Within Boltzmann equation in r2SCAN+rVV10, CdSb2 [I4122] (temperature: 300) is found to have an average lattice thermal conductivity at 300 K from the Boltzmann transport equation with r2SCAN of 1.72 W/m-K, a κ_lat along the lowest-conductivity axis (T = 300 K, BTE, r²SCAN) of 1.33 W/m-K, a max-to-min anisotropy ratio of the phonon thermal conductivity at 300 K from r²SCAN BTE calculations of 1.90, a mean relative phonon linewidth at 300 K (BTE, r2SCAN) of 3.10 % and a relative coherence contribution to the lattice thermal conductivity at 300 K (BTE, r2SCAN) of 5.00 %.
La₂Sn₂O₇ pyrochlore (temperature: 300) was studied in Boltzmann equation in r2SCAN, where its average lattice thermal conductivity at 300 K from the Boltzmann transport equation with r2SCAN equals 7.06 W/m-K, its smallest principal value of the lattice thermal conductivity tensor at 300 K calculated with the r²SCAN functional equals 7.10 W/m-K, its max-to-min anisotropy ratio of the phonon thermal conductivity at 300 K from r²SCAN BTE calculations equals 1.00, its mean relative phonon linewidth at 300 K (BTE, r2SCAN) equals 2.20 % and its relative coherence contribution to the lattice thermal conductivity at 300 K (BTE, r2SCAN) equals 6.00 %.
Within r2SCAN+U, Pr₂Cu₂O₅ [Pbam] (temperature: 300) is found to have a 4-phonon to total scattering rate ratio τ_4ph⁻¹/τ_tot⁻¹ for heat-carrying modes (phonon BTE, r2SCAN+U, 300 K) of 6.7 % and a phonon mean free path at 50% cumulative lattice thermal conductivity at 300 K (BTE, r2SCAN+U) of 16.6 nm.
Within rev-vdW-DF2, Na₂N [Imm2] is found to have a magnetization M of 0.0 μB per atom.
Within r2SCAN+rVV10, MgCd₂P₂ [P3̄m1] is found to have a bulk modulus of 69 GPa.
Within Boltzmann equation in the hybrid HSE06, schafarzikite-type NiSb₂O₄ (remark: without scattering by spins) is found to have a lattice thermal conductivity anisotropy κ_max/κ_min at 300 K (HSE06) of 1.6, a smallest principal value of the lattice thermal conductivity tensor at 300 K (HSE06) of 2.59 W/m-K and a mean phonon thermal conductivity at 300 K from Boltzmann transport with the HSE06 hybrid functional of 3.10 W/m-K.
CsAg₄InSnAs₄Se₁₂ [I4̄] (temperature: 300) was studied in Boltzmann equation in r2SCAN+rVV10, where its mean relative phonon linewidth at 300 K (BTE, r2SCAN) equals 13.30 %.
MgNiO₂ [P4/nmm] was studied in r2SCAN+U, where its shear modulus μ equals 122 GPa and its Young modulus equals 300 GPa.